We ran transition-state theory on r²SCAN+rVV10 on the reaction [C2H3O2]* + HfCpCl3 → Cl* + [C2H3O2]Hf(C5H5)Cl2 (HfCpCl3 = trichloro(cyclopentadienyl)hafnium) at a full inhibitor layer of acetic acid (bound by AcOH + OH* → C2H3O2* + H2O; 3.4 per nm²) on amorphous SiO2 with 4.1 OH per nm² (1.45 nm² cell, gas at 10 Pa) (remark: not checked against measurements; an unconfirmed saddle; one patch of a glass that a learned potential made; the slab has a lower form; with estimated vibrations) and found that its log10 of the net rate per site in s⁻¹, ignoring competing reactions (150 °C) is -5.3, its log10 of the net rate per site in s⁻¹, ignoring competing reactions (250 °C) is -4.8 and its log10 of the net rate per site in s⁻¹, ignoring competing reactions (350 °C) is -4.4.